Al4Co2TaTi (space group #99) by HSE06 hybrid DFT => near-Fermi-level density of states (DOS, window half-width ≈ 0.4 eV) 0.412 states/eV per atom
Mo3S4Te4V (space group #44), neutral vacancy on the S sublattice (v_S) (next to 2 Mo and 1 V), 24-atom cell by r2SCAN+SOC => near-Fermi-level density of states (DOS, window half-width ≈ 0.4 eV) 0.236 states/eV per atom